Simulation summary

Crystal; Case; Functional; Remark; Share of the named motion in the band [%]
Q³ α-cristobalite SiO₂(101) surface (4.9 SiOH nm⁻²); "band of the bend of OH bonded to Si (mixed with the Si-O stretch of OH bonded to Si; motion of the slab's own bonds; one mode per cell) at the reacting site after the step O-HfBr3* + H → O-HfBr2* + HBr (earlier: HfBr4 binds at O-H and loses Br as HBr), 1.6 nm² cell"; r2SCAN+rVV10; the product may have lower forms; 46